When the H interstitial (H_i) in Al (Fm-3m) (at 1 bar H2, assuming no compound formation) is calculated with PBEsol on rescaled r2SCAN geometries, the log10 of the solubility in H atoms per host atom (100 °C) is -12.0, the log10 of the solubility in H atoms per host atom (400 °C) is -7.9 and the log10 of the solubility in H atoms per host atom (800 °C) is -6.0. We ran DFT-r2SCAN on the H interstitial (H_i) in Pd (Fm-3m) (at 1 bar H2, assuming no compound formation) (remark: run without spin, though r2SCAN would give the crystal moments; beyond the dilute limit, so only a formal value) and found that its log10 of the solubility in H atoms per host atom (100 °C) is -0.1, its log10 of the solubility in H atoms per host atom (400 °C) is -1.0 and its log10 of the solubility in H atoms per host atom (800 °C) is -1.3. When the H interstitial (H_i) in PtAl2 (Fm-3m) (at 1 bar H2, assuming no compound formation) is calculated with RPBE on rescaled r2SCAN geometries (remark: not checked against measurements), the log10 of the solubility in H atoms per host atom (100 °C) is -13.0, the log10 of the solubility in H atoms per host atom (400 °C) is -8.4 and the log10 of the solubility in H atoms per host atom (800 °C) is -6.2. When H at a vacancy trap site in Pt (Fm-3m) (vacancies in thermal equilibrium, H2 partial pressure of 1 bar, neglecting compound formation) is calculated with r2SCAN+rVV10 on rescaled r2SCAN geometries (remark: not checked against measurements; run without spin, though r2SCAN would give the crystal moments), the log10 of the solubility in H atoms per host atom (100 °C) is -11.6, the log10 of the solubility in H atoms per host atom (400 °C) is -7.6 and the log10 of the solubility in H atoms per host atom (800 °C) is -5.6. We ran RPBE on rescaled r2SCAN geometries on the H interstitial (H_i) in Mo3Al (Pm-3n) (at 1 bar H2, assuming no compound formation) (remark: not checked against measurements) and found that its log10 of the solubility in H atoms per host atom (100 °C) is -11.6, its log10 of the solubility in H atoms per host atom (400 °C) is -7.8 and its log10 of the solubility in H atoms per host atom (800 °C) is -6.0. We ran r2SCAN+rVV10 on rescaled r2SCAN geometries on the H interstitial (H_i) in RuSi (Pm-3m) (at 1 bar H2, assuming no compound formation) (remark: not checked against measurements) and found that its log10 of the solubility in H atoms per host atom (100 °C) is -28.8, its log10 of the solubility in H atoms per host atom (400 °C) is -17.2 and its log10 of the solubility in H atoms per host atom (800 °C) is -11.8. When H trapped at a vacancy in V (Im-3m) (vacancies in equilibrium, under 1 bar of H2, if no compound forms) is calculated with PBEsol on rescaled r2SCAN geometries (remark: not checked against measurements; run without spin, though r2SCAN would give the crystal moments), the log10 of the solubility in H atoms per host atom (100 °C) is -25.5, the log10 of the solubility in H atoms per host atom (400 °C) is -15.3 and the log10 of the solubility in H atoms per host atom (800 °C) is -10.6. When interstitial H in Mo3Si (Pm-3n) (under 1 bar of H2, if no compound forms) is calculated with DFT-r2SCAN (remark: not checked against measurements), the log10 of the solubility in H atoms per host atom (100 °C) is -18.6, the log10 of the solubility in H atoms per host atom (400 °C) is -11.8 and the log10 of the solubility in H atoms per host atom (800 °C) is -8.5. When the H interstitial (H_i) in NiSi (Pnma) (at 1 bar H2, assuming no compound formation) is calculated with PBEsol on rescaled r2SCAN geometries (remark: not checked against measurements), the log10 of the solubility in H atoms per host atom (100 °C) is -14.2, the log10 of the solubility in H atoms per host atom (400 °C) is -9.5 and the log10 of the solubility in H atoms per host atom (800 °C) is -7.3. We ran PBEsol on rescaled r2SCAN geometries on H at a vacancy trap site in Zr (P63/mmc) (vacancies in thermal equilibrium, H2 partial pressure of 1 bar, neglecting compound formation) (remark: not checked against measurements) and found that its log10 of the solubility in H atoms per host atom (100 °C) is -21.7, its log10 of the solubility in H atoms per host atom (400 °C) is -13.2 and its log10 of the solubility in H atoms per host atom (800 °C) is -9.3. When the H interstitial (H_i) in Ta2N (P-31m) (at 1 bar H2, assuming no compound formation) is calculated with PBEsol on rescaled r2SCAN geometries (remark: not checked against measurements), the log10 of the solubility in H atoms per host atom (100 °C) is -4.3, the log10 of the solubility in H atoms per host atom (400 °C) is -4.0 and the log10 of the solubility in H atoms per host atom (800 °C) is -3.8. We ran DFT-r2SCAN on H at a vacancy trap site in Mo (Im-3m) (vacancies in thermal equilibrium, H2 partial pressure of 1 bar, neglecting compound formation) (remark: not checked against measurements) and found that its log10 of the solubility in H atoms per host atom (100 °C) is -37.4, its log10 of the solubility in H atoms per host atom (400 °C) is -21.6 and its log10 of the solubility in H atoms per host atom (800 °C) is -14.2. We ran DFT-r2SCAN on H at a vacancy trap site in Cu (Fm-3m) (vacancies in thermal equilibrium, H2 partial pressure of 1 bar, neglecting compound formation) (remark: not checked against measurements) and found that its log10 of the solubility in H atoms per host atom (100 °C) is -19.8, its log10 of the solubility in H atoms per host atom (400 °C) is -12.1 and its log10 of the solubility in H atoms per host atom (800 °C) is -8.5. We ran DFT-r2SCAN on interstitial H in Ta (Im-3m) (under 1 bar of H2, if no compound forms) (remark: beyond the dilute limit, so only a formal value) and found that its log10 of the solubility in H atoms per host atom (100 °C) is 3.1, its log10 of the solubility in H atoms per host atom (400 °C) is 0.4 and its log10 of the solubility in H atoms per host atom (800 °C) is -0.8. We ran DFT-r2SCAN on the H interstitial (H_i) in MoP (P-6m2) (at 1 bar H2, assuming no compound formation) (remark: not checked against measurements) and found that its log10 of the solubility in H atoms per host atom (100 °C) is -10.8, its log10 of the solubility in H atoms per host atom (400 °C) is -7.7 and its log10 of the solubility in H atoms per host atom (800 °C) is -6.2. When interstitial H in MoN (Pnma) (under 1 bar of H2, if no compound forms) is calculated with RPBE on rescaled r2SCAN geometries (remark: not checked against measurements; the defect's cell may have distorted, which slightly raises its energy), the log10 of the solubility in H atoms per host atom (100 °C) is -32.5, the log10 of the solubility in H atoms per host atom (400 °C) is -19.6 and the log10 of the solubility in H atoms per host atom (800 °C) is -13.7.